[DFT-PBEsol] Sc2In in P63/mmc, (10-10) surface, 4.3 Å film: D(E) averaged from about 0.2 eV below to about 0.2 eV above EF = 1.481 states/eV per atom
[DFT-PBE] rhombohedral ordered InAs0.5Sb0.5 in R-3m: D(E) averaged from about 0.2 eV below to about 0.2 eV above EF = 0.547 states/eV per atom, ⟨vF⟩ = 7.972 10⁵ m/s
[DFT-PBE] tetragonal ordered W0.5Mo0.5Ge0.5Si1.5 in P4mm: D(E) averaged from about 0.2 eV below to about 0.2 eV above EF = 0.113 states/eV per atom
[DFT-PBEsol] (11-20) hexagonal Cu2AgCo surface in P-6m2, film 3.9 angstroms in thickness: D(E) averaged from about 0.2 eV below to about 0.2 eV above EF = 0.611 states/eV per atom, spin polarisation in the vicinity of the Fermi level = -54.00 %, largest on-site spin moment = 1.847 Bohr magnetons
[r2SCAN+rVV10] MnRuP2 in Pmc21: D(E) averaged from about 0.2 eV below to about 0.2 eV above EF = 0.327 states/eV per atom, spin polarisation in the vicinity of the Fermi level = -52.96 %, largest on-site spin moment = 1.442 Bohr magnetons
[SCC-DFTB (tight binding)] rhombohedral Ag in R-3m: D(E) averaged from about 0.2 eV below to about 0.2 eV above EF = 0.343 states/eV per atom, ⟨vF⟩ = 11.26 10⁵ m/s
[DFT-PBEsol] Cu, slab cut parallel to the (001) plane, ≈7 Å thick, Cu → Al substitution at the outermost Cu sites: D(E) averaged from about 0.2 eV below to about 0.2 eV above EF = 0.482 states/eV per atom
[LDA (VWN)] (010) monoclinic CdNiPt2 surface in C2/m, film 8.3 angstroms in thickness: D(E) averaged from about 0.2 eV below to about 0.2 eV above EF = 1.403 states/eV per atom
[DFT-r2SCAN] LiSc in P4/nmm, (100) surface, 9.6 Å film: D(E) averaged from about 0.2 eV below to about 0.2 eV above EF = 1.174 states/eV per atom
[PBE+D3(BJ)] orthorhombic MoNbSe4 in Pmmn, freestanding sheet, 1 monolayer: D(E) averaged from about 0.2 eV below to about 0.2 eV above EF = 0.686 states/eV per atom
[DFT-PBEsol] hexagonal Mn3Ge in P63/mmc: D(E) averaged from about 0.2 eV below to about 0.2 eV above EF = 1.279 states/eV per atom, spin polarisation in the vicinity of the Fermi level = 51.16 %, largest on-site spin moment = 1.464 Bohr magnetons; vs lab value: ordered moment = 2 μB (hexagonal, for Mn, neutron diffraction)
[DFT-PBE] (001) orthorhombic MoGe2 surface in Pnma, film 4.3 angstroms in thickness: D(E) averaged from about 0.2 eV below to about 0.2 eV above EF = 0.798 states/eV per atom
[DFT (LDA)] (110) cubic Ga2RuLi surface in Fm-3m, film 10.7 angstroms in thickness: D(E) averaged from about 0.2 eV below to about 0.2 eV above EF = 0.455 states/eV per atom
[DFT-PBE] (001) monoclinic AuPt3 surface in C2/c, film 9.1 angstroms in thickness: D(E) averaged from about 0.2 eV below to about 0.2 eV above EF = 1.315 states/eV per atom
[DFT-r2SCAN] (100) orthorhombic NiPdGe surface in Pmn21, film 3.9 angstroms in thickness: D(E) averaged from about 0.2 eV below to about 0.2 eV above EF = 0.829 states/eV per atom
[DFT (LDA)] (010) orthorhombic TiScN2 surface in Pmmn, film 4.4 angstroms in thickness: D(E) averaged from about 0.2 eV below to about 0.2 eV above EF = 0.418 states/eV per atom
[DFT (LDA)] VMoN2 in P63/mmc: D(E) averaged from about 0.2 eV below to about 0.2 eV above EF = 0.301 states/eV per atom
[DFT-PBEsol] (11-20) rhombohedral TiKS2 surface in R-3m, film 5.5 angstroms in thickness: D(E) averaged from about 0.2 eV below to about 0.2 eV above EF = 0.486 states/eV per atom, spin polarisation in the vicinity of the Fermi level = 9.37 %, largest on-site spin moment = 0.288 Bohr magnetons
[DFT-PBEsol] (001) orthorhombic TiB surface in Pnma, film 11.3 angstroms in thickness: D(E) averaged from about 0.2 eV below to about 0.2 eV above EF = 0.694 states/eV per atom
[revPBE] (111) fluorite-type CoSi2 surface, film 15.3 angstroms in thickness: D(E) averaged from about 0.2 eV below to about 0.2 eV above EF = 0.466 states/eV per atom
[DFT-PBE] (11-20) hcp Pt surface, film 5.5 angstroms in thickness: D(E) averaged from about 0.2 eV below to about 0.2 eV above EF = 1.838 states/eV per atom
[DFT-PBEsol] (100) tetragonal Au2Sc surface in I4/mmm, film 7.0 angstroms in thickness: D(E) averaged from about 0.2 eV below to about 0.2 eV above EF = 0.518 states/eV per atom
[DFT-PBE] VSi2, slab cut parallel to the (0001) plane, thickness ≈ 11 Å (remark: doubtful): D(E) averaged from about 0.2 eV below to about 0.2 eV above EF = 0.891 states/eV per atom
[RPBE] (100) tetragonal CuZrSi2 surface in P4/nmm, film 7.4 angstroms in thickness: D(E) averaged from about 0.2 eV below to about 0.2 eV above EF = 0.543 states/eV per atom